Computed values

AlFI(ads) → AlF(ads) + I(ads) on NiAl(110) with mixed Al/Ni termination | r²SCAN+rVV10//rev-vdW-DF2 (remark: the same calculation in rev-vdW-DF2 missed its lab check) | energy barrier for the surface reaction from the adsorbed initial state: 0.17 eV
the reaction SiH2* → SiH* + H* on Mo(111) | rev-vdW-DF2 (remark: this method missed its lab check) | energy barrier for the surface reaction from the adsorbed initial state: 0.11 eV